{"compound": "cubic scandia", "system": "Sb_Sc defect, on the 8a site with 6 O neighbours at a mean 2.12 Å", "method": "DD-RSH-CAM", "remark": "the host's gap may be too wide", "transition level above valence band (+2/0) [eV]": 4.47, "transition level below conduction band (+2/0) [eV]": 2.81}
{"compound": "α-quartz silicon dioxide", "space_group": "P3_221", "system": "Cu_i defect, in its lowest form at each charge", "method": "r²SCAN", "remark": "a doubtful state; not checked against measurements", "transition level above valence band (+1/-1) [eV]": 4.95, "pressure coefficient of the transition level's height above the valence band (+1/-1) [meV/GPa]": 89, "pressure coefficient of the transition level's depth below the conduction band (+1/-1) [meV/GPa]": 4}
{"compound": "β-silicon nitride", "system": "C_i defect, net spin 0 μB at charge +4 and 1 μB at charge +3", "method": "DD-r2SCAN", "remark": "an unsure charge correction", "transition level above valence band (+4/+3) [eV]": 0.54, "transition level below conduction band (+4/+3) [eV]": 6.41}
{"compound": "gallium(III) arsenide (GaAs)", "system": "Ti_Ga defect, net spin 0 μB at charge +1 and 1 μB at charge 0", "method": "DD-r2SCAN", "transition level above valence band (+1/0) [eV]": 0.41, "transition level below conduction band (+1/0) [eV]": 0.93, "expt.": "GaAs (F-43m): defect level above the valence band 0.6 eV (for Ti, donor, Ti3+/Ti4+, Ga site, capacitance spectroscopy), defect level below the conduction band 1 eV (for Ti, donor, substitutional, DLTS and capacitance transient)"}
{"compound": "normal spinel magnesium aluminum oxide", "system": "Mo_Mg defect", "method": "DD-RSH-CAM", "remark": "less sure for a partly filled d or f shell; the host's gap may be too wide", "transition level above valence band (+1/0) [eV]": 6.16, "transition level below conduction band (+1/0) [eV]": 3.07, "transition level above valence band (0/-1) [eV]": 7.59, "transition level below conduction band (0/-1) [eV]": 1.64, "transition level above valence band (-1/-2) [eV]": 8.64, "transition level below conduction band (-1/-2) [eV]": 0.59}
{"compound": "baddeleyite-type hafnia", "system": "C_O-H_i associate, on the O site with 3 Hf neighbours at a mean 2.08 Å, net spin 0 μB at charge +1 and 1 μB at charge 0", "method": "r²SCAN", "remark": "it has rearranged away from the named sites; one charge is never the lowest (negative U); this method missed its lab check", "transition level above valence band (+1/0) [eV]": 2.17, "transition level below conduction band (+1/0) [eV]": 2.42}
{"compound": "indium(III) antimonide (InSb)", "system": "S_Sb defect", "method": "DD-RSH-CAM + a hydrogenic model with r2SCAN's band mass", "remark": "an unsure finite-size correction; spin-orbit coupling matters here, and is left out; this method missed its lab check", "transition level above valence band (+1/0) [eV]": 0.44, "transition level below conduction band (+1/0) [eV]": 0.00}
{"compound": "vacancy on an inner site of S in free-standing monolayer TiS3", "method": "r2SCAN+rVV10", "remark": "such values missed their lab check", "transition level above valence band (+2/+1) [eV]": -0.47, "transition level below conduction band (+2/+1) [eV]": 0.99, "transition level relative to the vacuum level (+2/+1) [eV]": -6.06}
{"compound": "substitutional tantalum on the molybdenum sublattice of an unsupported 2H-MoS2 monolayer at 4% tensile biaxial strain", "method": "dielectric-dependent range-separated hybrid r2SCAN", "remark": "depends on the cell's size; a charge is only barely stable; such values missed their lab check", "transition level above valence band (+1/0) [eV]": 0.04, "transition level below conduction band (+1/0) [eV]": 1.72, "transition level relative to the vacuum level (+1/0) [eV]": -6.32}
{"compound": "an extra Al atom in amorphous Y2O3", "system": "mean over cells' lowest sites", "method": "PBEsol on r2SCAN geometries", "remark": "not checked against measurements; a learned potential made the glass; charge or spin leaves the guest in some cells; a charge between them is left out, as it didn't stay on the guest", "transition level above valence band (+3/+1) [eV]": 3.01}
{"compound": "alpha-Al2O3", "space_group": "R-3c", "system": "interstitial Si", "method": "r2SCAN with HSE06 band edges", "remark": "a lower state may be missing; the host's gap may be too narrow", "transition level above valence band (+2/0) [eV]": 6.08, "transition level below conduction band (+2/0) [eV]": 2.03, "transition level above valence band (0/-2) [eV]": 7.10, "transition level below conduction band (0/-2) [eV]": 1.01}
{"compound": "Pt on Se's site in free-standing monolayer 2H-MoSe2", "method": "r2SCAN+rVV10 + SOC", "remark": "such values missed their lab check", "transition level above valence band (0/-1) [eV]": 1.53, "transition level below conduction band (0/-1) [eV]": -0.06, "transition level relative to the vacuum level (0/-1) [eV]": -3.96}
{"compound": "zinc(II) selenide (ZnSe)", "system": "Mg_i defect", "method": "HSE06 + a hydrogenic model with r2SCAN's band mass", "remark": "a lower state may be missing; the host's gap may be too narrow; this method missed its lab check", "transition level above valence band (+2/+1) [eV]": 2.34, "transition level below conduction band (+2/+1) [eV]": 0.08, "transition level above valence band (+1/0) [eV]": 2.40, "transition level below conduction band (+1/0) [eV]": 0.02}
{"compound": "substitutional N on the O site in amorphous Ga-Zn-O (Ga:Zn = 1:5)", "system": "mean over 3 sites with 1 Ga + 2 Zn around the replaced O", "method": "HSE06", "remark": "a learned potential made the glass; not checked against measurements, and a related check on crystals missed", "transition level above valence band (+1/-1) [eV]": 1.89}
{"compound": "germanium (Ge)", "system": "Se_Ge defect, net spin 1 μB at charge +1 and 0 μB at charge 0", "method": "r²SCAN", "remark": "depends on the cell's size; this method missed its lab check", "transition level above valence band (+1/0) [eV]": 0.29, "transition level below conduction band (+1/0) [eV]": 0.16, "expt.": "Ge (Fd-3m): defect level below the conduction band 0.3 eV (for Se, donor), defect level below the conduction band 0.28 eV (for Se, 300 K, donor)"}
{"compound": "freestanding 1T-PtSe2 monolayer with one Pt vacancy", "method": "dielectric-dependent range-separated hybrid r2SCAN", "remark": "such values missed their lab check", "transition level above valence band (0/-1) [eV]": 1.89, "transition level below conduction band (0/-1) [eV]": 0.58, "transition level relative to the vacuum level (0/-1) [eV]": -4.55}
{"compound": "HfZrO4", "space_group": "Cmmm", "system": "Gd on Hf's site", "method": "r2SCAN with HSE06 band edges + a polaron self-interaction correction", "remark": "the host's gap may be too narrow; this method missed its lab check; 4f levels left out", "transition level above valence band (0/-1) [eV]": 0.59, "transition level below conduction band (0/-1) [eV]": 4.71}
{"compound": "cubic boron nitride", "system": "Mn_B defect, in its lowest form at each charge", "method": "HSE06", "remark": "the spin is unsure; not checked against measurements", "transition level above valence band (+1/0) [eV]": 1.78, "pressure coefficient of the transition level's height above the valence band (+1/0) [meV/GPa]": 12, "pressure coefficient of the transition level's depth below the conduction band (+1/0) [meV/GPa]": -9}
{"compound": "aluminum nitride (AlN)", "system": "N_Al defect, net spin 0 μB at charge 0 and 1 μB at charge -1, in a metastable form at charge 0", "method": "HSE06", "transition level above valence band (0/-1) [eV]": 2.43, "transition level below conduction band (0/-1) [eV]": 3.16}
{"compound": "wurtzite beryllia", "space_group": "P6_3mc", "system": "Mo_i defect", "method": "G0W0 from r2SCAN + r2SCAN relaxation energies", "remark": "a lower state may be missing; less sure for a partly filled d or f shell; the host's gap may be too narrow; not converged with the cell's size; not checked against measurements", "transition level above valence band (+1/0) [eV]": 7.08, "transition level above valence band (0/-2) [eV]": 9.18}
{"compound": "monoclinic gallium(III) oxide", "system": "P_O defect, on the 4i site with 3 Ga neighbours at a mean 1.87 Å", "method": "HSE06", "remark": "an unsure finite-size correction; the host's gap may be too narrow; not checked against measurements", "transition level above valence band (+5/+1) [eV]": 2.01, "transition level below conduction band (+5/+1) [eV]": 2.21}
{"compound": "cubic dysprosia", "system": "Zn_i defect", "method": "r2SCAN with HSE06 band edges", "remark": "a lower state may be missing; a charge may not be stable; the host's gap may be too narrow; 4f levels left out", "transition level above valence band (-1/-2) [eV]": 5.26, "transition level below conduction band (-1/-2) [eV]": 0.20}
{"compound": "hexagonal lanthana", "system": "Mo_i defect", "method": "HSE06", "remark": "a lower state may be missing; less sure for a partly filled d or f shell; r2SCAN misplaces the host's 4f levels; an unsure finite-size correction; the host's gap may be too narrow; this method missed its lab check", "transition level above valence band (+6/+4) [eV]": 1.68, "transition level below conduction band (+6/+4) [eV]": 3.59}
{"compound": "2H-MoTe2", "space_group": "P63/mmc", "system": "Al on Mo's site", "method": "r2SCAN+rVV10 with HSE06 band edges", "remark": "a charge may not be stable; this method missed its lab check", "transition level above valence band (0/-1) [eV]": 0.49, "transition level below conduction band (0/-1) [eV]": 0.70, "transition level above valence band (-1/-2) [eV]": 0.96, "transition level below conduction band (-1/-2) [eV]": 0.23}
{"compound": "indium(III) arsenide (InAs)", "system": "Ca_In defect", "method": "HSE06", "remark": "spin-orbit coupling matters here, and is left out; may be too deep; this method missed its lab check", "transition level above valence band (0/-1) [eV]": 0.12, "transition level below conduction band (0/-1) [eV]": 0.30}
{"compound": "t-zirconium dioxide", "system": "Sb_Zr defect", "method": "G0W0 from r2SCAN + r2SCAN relaxation energies", "remark": "the host's gap may be too narrow; not converged with the cell's size; not checked against measurements", "transition level above valence band (+1/-1) [eV]": 3.63}
{"compound": "cubic SrTiO3", "space_group": "Pm-3m", "system": "Co on Ti's site", "method": "HSE06", "remark": "less sure for a partly filled d or f shell; the host's gap is unsure; this method missed its lab check", "transition level above valence band (-1/-2) [eV]": 1.61, "transition level below conduction band (-1/-2) [eV]": 1.72}
{"compound": "zincblende Si0.5Ge0.5", "system": "H_i defect, an ordered alloy, in its lowest form at each charge", "method": "r²SCAN", "remark": "not checked against measurements", "transition level above valence band (+1/-1) [eV]": 0.29, "pressure coefficient of the transition level's height above the valence band (+1/-1) [meV/GPa]": -29, "pressure coefficient of the transition level's depth below the conduction band (+1/-1) [meV/GPa]": 11}
{"compound": "boron carbide (B4C)", "space_group": "Cm", "system": "Mo_i defect", "method": "r2SCAN with HSE06 band edges", "remark": "a lower state may be missing; less sure for a partly filled d or f shell; an unsure finite-size correction; a charge may not be stable; the host's gap may be too narrow", "transition level above valence band (+2/+1) [eV]": 1.46, "transition level below conduction band (+2/+1) [eV]": 2.34}
{"compound": "magnesia (MgO)", "system": "B_Mg-F_O associate, in its lowest form at each charge", "method": "HSE06", "remark": "not checked against measurements", "transition level above valence band (+1/0) [eV]": 5.55, "pressure coefficient of the transition level's height above the valence band (+1/0) [meV/GPa]": 46, "pressure coefficient of the transition level's depth below the conduction band (+1/0) [meV/GPa]": 19}
{"compound": "N_O defect in amorphous In2O3", "system": "at an O site originally bonded to In at 2.12 Å, In at 2.13 Å, In at 2.26 Å, In at 2.36 Å", "method": "HSE06 (relaxed in HSE06)", "remark": "a learned potential made the glass; not checked against measurements, and a related check on crystals missed; one site in one model", "transition level above valence band (+1/-1) [eV]": 1.45}
{"compound": "W-site Nb in free-standing 2H-WSe2 single layer", "method": "dielectric-dependent range-separated hybrid r2SCAN", "remark": "depends on the cell's size; such values missed their lab check", "transition level above valence band (0/-1) [eV]": 0.81, "transition level below conduction band (0/-1) [eV]": 1.77, "transition level relative to the vacuum level (0/-1) [eV]": -4.96}